When BGaP2 in P-4m2 is calculated with DFT (PBEsol), the lowest optical phonon at the zone centre (negative if imaginary) is 162.2 cm⁻¹.